| Crystal | Symmetry | Case | Method | Remark | Result |
|---|---|---|---|---|---|
| bare (0001)-oriented Ru | - | band of the C-H stretch of CH3 bonded to N (the 3rd highest in wavenumber of 3 such; one mode per cell) at the reacting site after the step SiMe3* → SiMe2* + Me* (earlier: SiMe3(NMe2) dissociates at its bond to NMe2), 1.0 nm² surface cell | r2SCAN+rVV10 | not checked against measurements; the product may have lower forms | out-of-plane IR intensity per cell 3.9 km/mol |
| bimolecular gas-phase abstraction step CF₃ + AlH(CH₃)₂ → CHF₃ + AlH(CH₂)(CH₃) | - | - | transition-state theory with Eckart tunneling on ωB97M-V//ωB97X-D3(BJ) | - | log₁₀ of the rate coefficient in cm³ molecule⁻¹ s⁻¹ at 100 °C in the high-pressure limit -17.9; log₁₀ of the rate coefficient in cm³ molecule⁻¹ s⁻¹ at 200 °C in the high-pressure limit -17.2; log₁₀ of the rate coefficient in cm³ molecule⁻¹ s⁻¹ at 300 °C in the high-pressure limit -16.7; log₁₀ of the rate coefficient in cm³ molecule⁻¹ s⁻¹ at 400 °C in the high-pressure limit -16.3 |
| beta-Ga₂O₃ | C2/m, monoclinic | N_{O}–V_{O} center, at O sites with 4 Ga neighbors (average 2.01 Å) and 3 Ga neighbors (average 1.87 Å), spin moment 1 μB in the +2 charge state and 0 μB in the +1 charge state, with the +1 charge state in a metastable structure | DFT-r2SCAN | such energies were too low in their lab check | vertical emission energy for recombination of a conduction band electron with the defect in charge state +2 0.52 eV; vertical excitation energy from the defect level to the CBM, initial charge state +1 2.56 eV |
| amorphous HfO₂ with 6.7 F atoms/nm² | - | C atom (bonded to H and 3 F) of intact adsorbed CHF3, adsorbed at a surface density of 0.84 × 10¹⁴ per cm² | HSE06 ΔSCF on r2SCAN+rVV10 geometries | its lab check passed, but had no case like this; one small patch, and a learned potential made the glass; the surface is metastable, as it has a lower form; less sure, as electrons probably drifted into a level that the hole pulls down | EB(C 1s) (adsorbate-free surface E_vac = 0, calibrated to one experimental line) 298.77 eV |
| five-coordinate site of GaF₃(011̄2) | - | ligand transfer F* + SOCl2 → Cl* + SOFCl, which hands Cl to a top Ga atom (originally bonded to 5 F), 2.01 nm² supercell | rev-vdW-DF2//r2SCAN+rVV10 | r2SCAN+rVV10 missed its lab check on barriers; a more strongly bound state lies off this path; the barrier may be largely the molecule's release from another site; the ligand ends on another atom | effective barrier including desorption, defined as the largest rise from any state to a later state 0.88 eV |
| amorphous InZnO_x (In/Zn = 5/1) | - | O atom (bonded to 4 In; 2.43 Å from the defect) at an O vacancy (charge +2; the missing O was bonded to 4 In; nearest metals In at 2.0 Å, In at 2.5 Å, In at 2.9 Å, In at 3.0 Å and Zn at 3.2 Å) | LAK on r2SCAN geometries | such values missed their lab check; a learned potential made the glass; includes a lasting rearrangement of the glass | NQCC C_Q for ¹⁷O -2.94 MHz |
| gaseous SiCl2(NHtBu) | - | name: (tert-butylamido)dichlorosilicon | binary-encounter-Bethe (BEB) theory on Hartree-Fock orbitals with an ωB97M-V threshold | this method missed its lab check | peak electron-impact total ionization cross section (TICS) 21.1 Å² |
| 2L MoSSe (SMoSe–SeMoS, AbA BcB stacking) | - | under a normal load of 8 GPa, stacking sequence read from the bottom, uppercase = anion | HSE06 on r2SCAN+rVV10 geometries | not checked against measurements | VBM at Γ relative to the vacuum level above -5.943 eV; wavefunction weight on layer 1 from the bottom at the valence band edge Ev 44 %; wavefunction weight on layer 2 from the bottom at the valence band edge Ev 56 %; conduction band minimum at K relative to the top vacuum level -4.605 eV; layer 1 character of the conduction-band minimum (bottom layer = 1) 100 %; layer 2 character of the conduction-band minimum (bottom layer = 1) 0.00 % |
| Ta(110) (clean surface) | - | ordered monolayer of the thiol C6HF5S (R-SH → RS* + ½ H2, R = pentafluorophenyl), packing density 3.72 molecules/nm², 2 per supercell | r2SCAN+rVV10 on rev-vdW-DF2 geometries | not checked against measurements | work function of the bare surface 5.01 eV |
| InGaZnO₄:Te (R3m, 11.1% substitution on the In site, [Te] = 1.4×10²¹ cm⁻³) | - | crystalline, Ga and Zn in distinct layers, ordered neutral dopants, lattice constants fixed at pristine r2SCAN values, dopant site symmetry m, SOC neglected | LAK on r2SCAN geometries | the same calculation in HSE06 missed its lab check; another form is close in energy, and other methods may prefer it | optical bandgap increase with EF raised rigidly in the undoped host bands to give the same electron count 1.323 eV; electron optical mass (pristine host, rigid-band model, same carrier concentration) 0.466 m_e; unscreened plasma energy Ep for an equal density of conduction electrons in the frozen band structure of the undoped crystal 2.01 eV |
| alpha-Al₂O₃ | R3̄c, rhombohedral | Hf_{Al}–Hᵢ center, charge -1, spin 1/2, about C1 symmetry, nucleus: O with 3 Al at 1.81 to 1.91 Å and 1 Hf at 2.09 Å, 2.09 Å from the atom with the most spin | DFT-HSE06 | the sign means little, as η is near 1 | oxygen-17 quadrupole coupling constant (QCC) 2.65 MHz; asymmetry parameter η 0.92 |
| amorphous SiO₂ with 4.1 OH/nm² | - | reaction O-H* + O-TiI3* → (O)2TiI2* + HI (later ligand exchange; following O-H* + TiI4 → O-TiI3* + HI; the grafted Ti is bonded to one O and one OH of the surface), 1.45 nm² supercell | r2SCAN+rVV10 | not checked against measurements; one patch of a glass that a learned potential made | energy of reaction to the separated products 0.44 eV; pre-desorption reaction energy (to adsorbed products) 0.17 eV; desorption energy of the gaseous product 0.27 eV |
| interstitial H near the interface of HfO2/SiO2 on Si0.75Ge0.25(001) strained to Si | - | 0.6 Å into the Si0.75Ge0.25 from interface 1, the upper (001) face of Si0.75Ge0.25 against SiO2, bonded to 2 Si at charge +1, bonded to 1 Si at charge -1 | TASK | one site in one model; its rebonding leaves an atom further out short of a bond; the same calculation in HSE06 missed its lab check | defect effective U parameter centered on charge state 0 -0.42 eV |
| one Co adatom on strained Au(111) (εxx = εyy = +1.5%) | - | - | r2SCAN+rVV10 | - | d(ad–Au), shortest, most stable site 2.49 Å; had at the global-minimum site (zero at the clean surface's outermost atom) 1.68 Å; atoms-in-molecules (AIM) charge at the lowest-energy site 0.50 e; absolute Hirshfeld spin moment of the adatom at its most stable site 2.17 μ_B; hcp−fcc hollow-site energy difference 0.031 eV |
| reaction MoCp2Cl2* → MoCp2Cl* + Cl* on Mo(110) precovered with 9.1 NH per nm² | - | supercell area of 1.75 nm² | harmonic transition-state theory on optB88-vdW//rev-vdW-DF2 | the same calculation in rev-vdW-DF2 missed its lab check on clean surfaces' barriers; the layer has a lower arrangement that the search missed; the layer rearranges into a higher form than its reference, and a lower one may exist; any barrier to entering the layer is left out; may be too fast, as any rise to the separated fragments isn't counted | log₁₀ of the reaction probability per gas-surface collision at 300 °C, without blocking by the layer 0.0 |
| SiMe3Cl adsorbed on graphite(0001) | - | coverage 0.77 per nm², intact | r2SCAN+rVV10 | - | adsorption-induced deformation energy of the surface 0.00 eV; adsorbate strain energy (distortion/interaction analysis) 0.00 eV; interaction energy (E_int) of the distorted fragments, adsorbate and surface -0.40 eV; change in nonlocal dispersion energy on adsorption -0.30 eV |
| SiO₂/Si(001) interface (model 3) | - | Si dangling bond (backed by three Si, a model of the Pb1 centre) near the interface, 1.0 Å into the Si from interface 1, total charge -1, reaction: Si-H → bare Si + H in a nearby bond | HISS | one path at one site in one model; the bonds that change differ from those named; the same calculation in HSE06 missed its lab check | barrier height for the reverse reaction 0.27 eV |
| cubic In₂O₃ | - | Zn_{In}–Hᵢ center, on In bonded to 6 O at 2.19 Å on average, magnetization 1 μB per cell at charge +1 and 0 μB per cell at charge 0, not the lowest-energy form at charge 0 | DFT-HSE06 | - | ΔQ in the one-dimensional configuration coordinate diagram (+1/0) 3.14 amu^½ Å; maximum atomic displacement between charge states +1 and 0 0.26 Å |
| AsGa | - | point defect Wᵢ, net magnetization 1 μB (q = +1), 0 μB (q = 0) | HISS | such values missed their lab check | free-to-bound emission linewidth at 0 K (electron capture in charge state +1) 0.11 eV; full width at half maximum of the emission band at 0 K for hole capture at charge 0 0.13 eV |
| amorphous InGaZnO_x (In/Ga/Zn molar ratio 2/3/1) | - | O atom (neighbours Ga at 1.79 Å (which has 4 O), In at 2.11 Å (5 O), In at 2.14 Å (6 O); 3.22 Å from the defect) at an O vacancy with one H 2.5 Å away (charge -1; as H on metal; the missing O was bonded to 2 Ga and 1 Zn; the metals nearest to the vacant site are Ga at 1.4 Å, Zn at 1.6 Å, Ga at 2.9 Å, Ga at 3.4 Å and Zn at 3.4 Å) | LAK ΔSCF on r2SCAN geometries | not checked against measurements; a learned potential made the glass; metals trap two of the electrons, and in HSE06 such forms are almost never as stable as charge +1; without the cell's charged background, about 0.2 eV higher per unit of positive charge | XPS chemical shift ΔEb of the O 1s level relative to its mean in the defect-free film -0.10 eV |
| hydroxylated monoclinic ZrO2(-111), with 4.5 bridging OH per nm² | - | Co atom (bonded to 5 C and Co; one of 2 alike) of intact adsorbed dicobalt hexacarbonyl tert-butylacetylene, coverage 0.75 per nm² | HSE06 ΔSCF on r2SCAN+rVV10 geometries | its lab check passed, but had no case like this; its calibration, in a metal, may not carry over; at best metastable, as a reacted form is lower; less sure, as electrons probably drifted into a level that the hole pulls down; less sure for a transition metal in a compound | EB(Co 2p3/2) (adsorbate-free surface E_vac = 0, calibrated to one experimental line) 786.05 eV |
| amorphous InGaZnO_x (In/Ga/Zn molar ratio 10/1/1) | - | O atom (neighbours In at 2.07 Å (which has 5 O), In at 2.12 Å (5 O), In at 2.18 Å (6 O), In at 2.22 Å (6 O)), sample 6, generated by quenching, no defect introduced, smeared by 1 eV, energy axis anchored to the peak position measured for ZnO | r2SCAN with half a core hole | such values missed their lab check; a learned potential made the glass | O K-edge absorption onset at a cross section of 0.25 Mb 531.84 eV; centroid energy of the O K-edge absorption spectrum between 528 and 548 eV 538.64 eV; O K-edge XANES peak energy (peak 1 of 4) 533.5 eV; O K-edge absorption peak energy (2nd of 4 peaks) 536.3 eV; O K-edge absorption peak energy (3rd of 4 peaks) 539.0 eV; position of the 4th of 4 absorption peaks at the O K edge 541.7 eV |
| amorphous In-Zn oxide (In:Zn = 1:1) | - | O atom (bonded to 3 In; to 3 In and 1 Zn without the defect; 2.59 Å from the defect) at an O vacancy (charge +2; the missing O was bonded to 1 In and 2 Zn; nearest metals Zn at 2.1 Å, Zn at 2.1 Å, In at 2.5 Å, In at 3.4 Å and Zn at 3.5 Å) | HSE06 on r2SCAN geometries | such values missed their lab check; a learned potential made the glass | NQCC C_Q for ¹⁷O 6.00 MHz |
| V_Mo on the Si-terminated C11b MoSi₂(001) surface | - | unreconstructed surface, lowest-energy termination | RPBE | the same calculation in r2SCAN missed its lab check on pure metals' adatoms; a lower path may exist; this ideal face wouldn't be stable in equilibrium; may not be converged with the cell's size | total activation energy of diffusion (E_form + E_mig), stoichiometric crystal at 300 °C 2.80 eV |
| reaction AlH(MeCp)* → Al(MeCp)* + H* on Al-terminated D023-ZrAl3(110) | - | - | r2SCAN+rVV10//rev-vdW-DF2 | the same calculation in rev-vdW-DF2 missed its lab check | activation energy from the adsorbed reactant 0.19 eV |
| the reaction AlHF2* → AlF2* + H* on Al/Ru-terminated RuAl(110) | - | - | optB88-vdW//rev-vdW-DF2 | the same calculation in rev-vdW-DF2 missed its lab check; the top lies below the separated reactants or products | activation energy from the adsorbed reactant 0.11 eV; transition-state energy relative to the gas-phase reactant -2.53 eV |
| tetragonal (P42/nmc) ZrO2 with Y on 9.38% of the cation sites and V on 9.38% of the cation sites | - | stress-free, one quasi-random Zr26Y3V3O64 cell | HSE06 on r2SCAN+rVV10 geometries | not checked against measurements; the polar phase is strongly distorted | highest occupied state relative to that of the ferroelectric Pca2_1 phase (anion alignment) 0.03 eV; conduction-band offset relative to the polar Pca21 phase (anion-aligned) 0.18 eV |
| SiH₂I₂* → SiH₂I* + I* over Si-terminated TaSi₂(101̄2) in the presence of 7.9 CH₃O per nm² | - | supercell area of 1.53 nm² | optB88-vdW//rev-vdW-DF2 | the same calculation in rev-vdW-DF2 missed its lab check on clean surfaces' barriers; the layer has a lower arrangement that the search missed; the surface itself rearranges; counts from the reactant's rearranged layer; the top may be too high, as its layer is in a higher form than the reactant's; the search may have missed a lower arrangement of the layer; may include a further rebuilding of the surface; the barrier may be far too high, as the top wasn't joined to the reactant; no saddle, as the path falls straight to the products; further bonds break past the saddle | Ea,app along the proposed path (gas-phase reactant as reference) 0.85 eV |
| Co interstitial in a-SnO₂ | - | charge state q = +3, arithmetic mean over cells | PBEsol on r2SCAN geometries | not checked against measurements; a learned potential made the glass; a lower path may be missing | Em (10 Å, from lowest-energy site) 2.59 eV |
| amorphous InGaZnO_x (In/Ga/Zn molar ratio 1/3/6) | - | O atom (neighbours Ga at 1.84 Å (which has 4 O), Zn at 1.91 Å (4 O), Zn at 1.96 Å (4 O); 3.57 Å from the defect) at an O vacancy holding one H (charge -1; as H on metal; the missing O was bonded to 2 Ga and 1 Zn; nearest metals Ga at 1.7 Å, Zn at 1.9 Å, Ga at 2.5 Å, Zn at 3.2 Å and Ga at 3.3 Å) | LAK on r2SCAN geometries | such values missed their lab check; a learned potential made the glass; it may ionize in a larger cell; metals trap two of the electrons, and in HSE06 such forms are almost never as stable as charge +1 | NQCC C_Q for ¹⁷O 2.84 MHz; electric field gradient asymmetry parameter 0.19 |
| Al | Fm3̄m, cubic | kink in a step parallel to the [011] direction on the (100) facet, averaged over aluminum atoms having 7 neighbors within a 3.41 Å radius, from high-index (29 5̄ 3) without reconstruction, 11.4 Å between kinks, terraces of width 10.3 Å | DFT-PBEsol | - | displacement u⊥ from the bulk lattice site (normal to the vicinal plane, positive outwards) -0.09 Å; mean signed deviation of bond lengths from their bulk values -1.3 % |
| amorphous GaZnO_x (Ga/Zn = 1/1) | - | O atom (bonded to 3 Ga; 2.66 Å from the defect) at an O vacancy (charge 0; the missing O was bonded to 2 Ga and 1 Zn; nearest metals Ga at 1.7 Å, Zn at 1.9 Å, Ga at 2.9 Å, Ga at 3.0 Å and Ga at 3.6 Å) | DFT-r2SCAN | such values missed their lab check; a learned potential made the glass; includes a lasting rearrangement of the glass | NQCC C_Q for ¹⁷O 4.81 MHz; electric field gradient asymmetry parameter 0.19 |